{"formula": "niobium selenide Nb₂Se₃", "sg": "No. 11", "case": "(10-1) facet", "xc": "r2SCAN+rVV10", "work function [eV]": 4.8}
{"formula": "Fe4GaAl3", "sg": "I4/mmm", "case": "(112) surface", "xc": "DFT-r2SCAN", "work function [eV]": 4.5}
{"formula": "B11 TiAu", "case": "(001) facet", "xc": "DFT-r2SCAN", "work function [eV]": 4.8}
{"formula": "intermetallic VW₃", "sg": "No. 71", "case": "(112) facet", "xc": "DFT-r2SCAN", "work function [eV]": 4.8}
{"formula": "thulium cobalt germanide TmCoGe₂", "sg": "No. 63", "case": "(131) facet, no spin", "xc": "DFT-r2SCAN", "work function [eV]": 4.3}
{"formula": "intermetallic LiMg₂Ag₂", "sg": "No. 63", "case": "(021) facet", "xc": "DFT-r2SCAN", "work function [eV]": 3.3}
{"formula": "Nb4N5", "sg": "I4/m", "case": "(130) surface", "xc": "DFT-r2SCAN", "work function [eV]": 3.3}
{"formula": "B1 Pt8 Si2", "sg": "No. 12", "case": "(40-1) facet", "xc": "DFT-r2SCAN", "work function [eV]": 5.2}
{"formula": "Y5Au2", "sg": "C2/c", "case": "(100) surface", "xc": "DFT-r2SCAN", "work function [eV]": 2.9}
{"formula": "Sr5Ti5O13", "sg": "P-1", "case": "(10-1) surface", "xc": "DFT-r2SCAN", "work function [eV]": 2.9}
{"formula": "neodymium nitride Nd₃N₂", "sg": "No. 164", "case": "(0001) facet", "xc": "DFT-r2SCAN", "work function [eV]": 3.5}
{"formula": "Sc2SbTe", "sg": "R-3m", "case": "(10-17) surface", "xc": "r2SCAN+rVV10", "work function [eV]": 3.8}
{"formula": "intermetallic Ca₂Pd₂Bi", "sg": "No. 71", "case": "(010) facet", "xc": "DFT-r2SCAN", "work function [eV]": 3.5}
{"formula": "intermetallic Mn₁₃Fe₂", "sg": "No. 2", "case": "(001) facet", "xc": "DFT-r2SCAN", "work function [eV]": 4.3}
{"formula": "intermetallic Sc₄Zn₃Ga", "sg": "No. 166", "case": "(01-12) facet", "xc": "DFT-r2SCAN", "work function [eV]": 3.5}
{"formula": "strontium rhodium phosphide Sr₂Rh₇P₆", "sg": "No. 113", "case": "(001) facet", "xc": "DFT-r2SCAN", "work function [eV]": 4.2}
{"formula": "intermetallic Sc₂Rh₃In", "sg": "No. 164", "case": "(11-20) facet", "xc": "DFT-r2SCAN", "work function [eV]": 4.1}
{"formula": "intermetallic Nb₄MoMn", "sg": "No. 123", "case": "(103) facet, no spin", "xc": "DFT-r2SCAN", "work function [eV]": 4.5}
{"formula": "intermetallic Co₂RuAl", "sg": "No. 225", "case": "(110) facet", "xc": "DFT-r2SCAN", "work function [eV]": 4.8}
{"formula": "magnesium niobium oxide Mg₃Nb₆O₁₁", "sg": "No. 164", "case": "(0001) facet", "xc": "DFT-r2SCAN", "work function [eV]": 3.2}
{"formula": "Hg5Pb", "sg": "Pmmn", "case": "(101) surface", "xc": "r2SCAN+rVV10", "work function [eV]": 4.2}
{"formula": "intermetallic Pt₆AuZn₅", "sg": "No. 71", "case": "(100) facet", "xc": "DFT-r2SCAN", "work function [eV]": 4.9}
{"formula": "hafnium molybdenum nitride HfMoN₂", "sg": "No. 194", "case": "(10-12) facet", "xc": "DFT-r2SCAN", "work function [eV]": 3.9}
{"formula": "eta-diiron carbide", "case": "(111) facet", "xc": "DFT-r2SCAN", "work function [eV]": 4.9}
{"formula": "dihafnium silicide (Hf₂Si)", "sg": "No. 140", "case": "(332) facet", "xc": "DFT-r2SCAN", "work function [eV]": 4.1}
{"formula": "Ho4BS3", "sg": "Cmmm", "case": "(201) surface", "xc": "DFT-r2SCAN", "work function [eV]": 2.9}
{"formula": "palladium thallium phosphide Pd₅TlP", "sg": "No. 123", "case": "(111) facet", "xc": "DFT-r2SCAN", "work function [eV]": 4.7}
{"formula": "titanium thallium nitride Ti₃TlN", "sg": "No. 63", "case": "(011) facet", "xc": "DFT-r2SCAN", "work function [eV]": 3.8}
{"formula": "OsAl", "sg": "Pm-3m", "case": "(210) surface", "xc": "DFT-r2SCAN", "work function [eV]": 4.5}
{"formula": "Y3Rh4Hg", "sg": "R-3m", "case": "(02-21) surface", "xc": "DFT-r2SCAN", "work function [eV]": 3.5}
{"formula": "uranium nickel silicide UNi₂Si₂", "sg": "No. 139", "case": "(112) facet", "xc": "DFT-r2SCAN", "work function [eV]": 4.2}
{"formula": "intermetallic Ta₂Co", "sg": "No. 140", "case": "(001) facet, no spin", "xc": "DFT-r2SCAN", "work function [eV]": 4.2}